DFT results

According to PET-OMAD-S (machine-learned potential), Ag₂Rh₂Pt₅ [Imm2, no. 44] has a mean atomic volume of 14.9 Å3/atom. At the PBEsol level, Ba₄RhAu [P4/mmm, no. 123] shows an enthalpy of formation of -0.29 eV/atom. According to MACE-MPA-0 (machine-learned potential), the Y₃Ni₂Si₂ (100) surface [Immm, no. 71] (8.0 Å film) has a specific surface energy of 1.42 J m⁻². At the PBEsol level, the Y₄PdZn₂Al (101̄0) surface [R3̄m, no. 166] (7.2 Å film) shows a calculated energy gap of 0.00 eV. At the TASK level, the In₂AlP₃ (010) surface [Cm, no. 8] (12.2 Å film) shows an electron affinity (EA) of 3.66 eV. At the r²SCAN level, Hf₃Cu₄Si₂ [P6̄2m, no. 189] shows a unit-cell parameter a of 6.256 angstrom, a cell length c of 3.960 angstrom, a density of 10.47 g/cm^3, an average nearest-neighbor distance of 2.476 angstrom and a mean bond length at the Si site for 3-fold coordination of 2.403 angstrom. According to r²SCAN, the Nb₃N (100) surface [Pnma, no. 62] (13.7 Å film) has a specific surface energy of 2.43 J m⁻². At the vdW-DF3-opt1 level, the Ti₃MoRh₂ (110) surface [P4/mmm, no. 123] (6.6 Å film) shows a vacuum work function of 4.55 eV. At the rMS-RPBEl level, a neutral K interstitial in KAlS₂ [C2, no. 5] (32-atom cell, from the pure elements) (remark: doubtful: it includes the strain energy of another functional's geometry) shows an E_f of 1.14 eV. At the r²SCAN level, the CsCl-type LuCd (110) surface [Pm3̄m, no. 221] (10.2 Å film) shows a specific surface energy of 1.17 J m⁻². According to r2SCAN+SOC, a Zn-on-Al substitution (site 1 of 3) in Y₂Au₃Al₄Sn [C222, no. 21] (1 in 12) has a DOS near EF (about ±0.4 eV) of 0.315 states/eV per atom. At the HISS level, PtNi₃Cu₂Al₄ [P3m1, no. 156] shows a DOS near EF (about ±0.2 eV) of 0.364 states/eV per atom. At the r²SCAN level, a neutral Pb interstitial in galena (PbS) (32-atom cell, Pb-rich) shows an E_f of 3.50 eV. At the r²SCAN level, a Pb-on-In substitution in Ag₇In [Fm3̄m, no. 225] (1 in 4) (remark: doubtful) shows a ΔE_sub of 0.78 eV. At the rVV10 level, a neutral Te antisite on the W site (next to 6 Se) in TaWSe₃Te [P3m1, no. 156] (36-atom cell, from the pure elements) (remark: doubtful: the cells may differ in a second way, such as a distortion that only some of them made, so their differences needn't come from the stated change) shows an E_f of 3.33 eV. At the HSE06 level, a Br-on-O substitution in zircon-type GdVO₄ (1 in 24) (remark: doubtful: it includes the strain energy of another functional's geometry) shows a ΔE_sub of 4.00 eV. At the MACE-MPA-0 (machine-learned potential) level, the TaRh (001) surface [Pmma, no. 51] (9.6 Å film) shows a specific surface energy of 2.15 J m⁻². At the SevenNet-l3i5 (machine-learned potential) level, MoRh₂Cu [I4/mmm, no. 139] shows a Voigt–Reuss–Hill shear modulus of 51.35 GPa, a VRH-averaged elastic modulus E of 142.1 GPa, an elastic stiffness coefficient c11 of 224.1 GPa, an elastic stiffness coefficient c12 of 171.9 GPa, an elastic stiffness coefficient c13 of 200.1 GPa and an elastic stiffness coefficient c33 of 275.0 GPa. At the PBEsol level, Ge₃SeTe₂ [P3m1, no. 156] shows an elastic stiffness coefficient c33 of 59.66 GPa, an elastic stiffness coefficient c44 of 41.13 GPa, a ν_VRH of 0.214, a longitudinal acoustic velocity (polycrystalline average) of 3.850 km/s, an isotropic aggregate VS of 2.321 km/s and a θD from the mean sound velocity of 263.0 K. At the BLYP level, a Zn-on-Fe substitution in epsilon-FeSi (1 in 16) shows a total magnetization of the cell of 0.000 μB and a maximum site-projected spin moment of 0.000 μB. At the r2SCAN+rVV10 level, NbMoSe₃Te [P3̄m1, no. 164] shows a unit-cell parameter a of 3.437 angstrom and a cell length c of 26.63 angstrom. According to MACE-MPA-0 (machine-learned potential), Sr6AlGaO2 [Fm-3m] has a θD from the mean sound velocity of 287.7 K. According to r²SCAN, Tl₂In₂ZrTe₄ [P1̄, no. 2] has a mean bond length at the In site for 4-fold coordination of 3.259 angstrom. According to r²SCAN, Na₂AgBi₃ZrS₈ [C2/m, no. 12] has a mh* (harmonic average over directions) of 0.340 mₑ and an enthalpy of mixing ΔH_mix from the R3̄m end members Ag₃Bi₃ZrS₈ and Na₃Bi₃ZrS₈ of 3.623 meV per atom. According to SevenNet-l3i5 (machine-learned potential), a neutral W vacancy (8-fold site) in Ta₂W₃Mo₂ [C2/m, no. 12] (28-atom cell, from the pure elements) has an E_f of 2.60 eV. According to HISS, the (100) surface of CdZnSSe [Pmn21] (4.0 Å film) has an electron affinity (EA) of 3.17 eV. According to r²SCAN, a neutral Al antisite on the Ca site in CaAgAl₆ [P4/mmm, no. 123] (32-atom cell) has an average outward displacement of the defect's nearest neighbors of -0.043 angstrom and a maximum host-atom displacement of 0.153 angstrom. According to HSE06, the Au₃Ag₃Al₂ (101̄0) surface [P6̄2m, no. 189] (12.5 Å film) has a DOS near EF (about ±0.2 eV) of 0.287 states/eV per atom. At the r²SCAN level, the TiNbCN (110) surface [I4₁md, no. 109] (9.2 Å film) shows a specific surface energy of 3.02 J m⁻². According to PET-MAD-S 1.6 (machine-learned potential), the TiPd₅Cu₂ (100) surface [I4/mmm, no. 139] (5.9 Å film) has a specific surface energy of 1.92 J m⁻². According to r²SCAN, the ScTi₂Zn₆ (101̄0) surface [P6/mmm, no. 191] (6.4 Å film) has a specific surface energy of 1.76 J m⁻². According to r2SCANh, FeSi2 [Cmce] has a calculated largest gap near EF of 1.530 eV and a calculated E_LUMO − E_HOMO of 1.530 eV. When it is measured, the band gap is 0.85 eV (orthorhombic β, 298 K, direct).